Calculations on the neodymium thulium sulfide NdTmS3 (P2_1/m) with DFT-r2SCAN yield a valence-band separation E_v1 − E_v2 of 0.05 eV. With DFT-r2SCAN, we obtain for Hf4In2CN (P-3m1) an unscreened free-electron (Drude) plasma energy of 3.61 eV, a minimum Drude plasma frequency over polarization directions of 2.68 eV, a lowest plasmon excitation energy of 14.73 eV, a solar absorptivity of the opaque material of 47 %, a daylight transmittance of a 10 nm film of 23 % and an energy width ΔE of the hyperbolic window of 0.00 eV. With r2SCAN+rVV10, we obtain for the sodium neptunium iodide Na2NpI8 (C2/m) an E_f of -0.93 eV atom⁻¹. With DFT-r2SCAN, we obtain for the hafnium titanium tin carbide HfTiSnC (P-3m1) a B_0 of 142 GPa. With DFT-r2SCAN, we obtain for the strontium calcium silver silicide SrCaAgSi3 (Fmmm) a Sr 4d partial density of states at the Fermi level per eV per Sr atom of 0.11, a Ca 3d partial density of states at the Fermi level per eV per Ca atom of 0.15, an Ag 4d partial density of states at the Fermi level per eV per Ag atom of 0.012 and a Si 3p partial density of states at the Fermi level per eV per Si atom of 0.11. Calculations on the hafnium oxide Hf4O (R-3) with DFT-r2SCAN yield a nearest-neighbour Hf–O distance of 2.24 Å. With DFT-r2SCAN, we obtain for Ni6RhZn (Fmmm) an E_f of -0.05 eV atom⁻¹. Calculations on Na2Sr2Tl (I4/mmm) with DFT-r2SCAN yield an imaginary part of the dielectric constant due to interband transitions at 3 eV of 3.0 and an imaginary part of the dielectric constant due to interband transitions at 5 eV of 2.0.